Calculated properties

Calculations on AuSn2Sb2 (#41) with PBEsol yield a ΔHf of 0.0 eV atom⁻¹.
Calculations on ordered Na0.5Li0.5Se0.5S0.5 (#156) with revPBE yield a ΔHf of -0.9 eV atom⁻¹.
Calculations on ordered CoTa1.5Nb1.5S6 (#150) with LAK (remark: doubtful: it includes the strain energy of another functional's geometry) yield a ΔHf of -1.1 eV atom⁻¹.
With MS2, we obtain for TiSnSi2O8 (P3m1) (remark: doubtful: it includes the strain energy of another functional's geometry) a ΔHf of -2.4 eV atom⁻¹.
Calculations on Mo3Ni (Pm-3m) with PBE (remark: doubtful: it includes the strain energy of another functional's geometry) yield a ΔHf of 0.1 eV atom⁻¹.
Calculations on ordered ScAuSn0.25Ge0.75 (#215) with PBEsol yield a ΔHf of -0.8 eV atom⁻¹.
With PBE, we obtain for ordered PtGe0.5Si0.5 (#26) a ΔHf of -0.5 eV atom⁻¹.
With PBE, we obtain for a freestanding sheet of ordered Sn0.5Ge1.5NBr a ΔHf of -0.1 eV atom⁻¹.
With LDA, we obtain for HfZrS4 (P2/m) (remark: doubtful: it includes the strain energy of another functional's geometry) a ΔHf of -1.7 eV atom⁻¹.
Calculations on InBP2 (#160) with PBEsol yield a ΔHf of 0.1 eV atom⁻¹.
With PBE, we obtain for SrCdGeTe4 (P-42m) a ΔHf of -0.6 eV atom⁻¹.
Calculations on InGa4Sb5 (R3m) with PET-OMAD-S+D3(BJ) (machine-learned potential) yield a ΔHf of 0.0 eV atom⁻¹.
Calculations on ordered Hf0.5Zr0.5O2 (#4) with LAK (remark: doubtful: it includes the strain energy of another functional's geometry) yield a ΔHf of -3.9 eV atom⁻¹.
Calculations on GaInSb2 (P3m1) with PBE+D3 yield a ΔHf of -0.1 eV atom⁻¹.
With PET-OMat-S (machine-learned potential), we obtain for Hf2TiVN4 (#65) a ΔHf of -1.6 eV atom⁻¹.
With LDA, we obtain for Ti2CN (#166) a ΔHf of -1.6 eV atom⁻¹.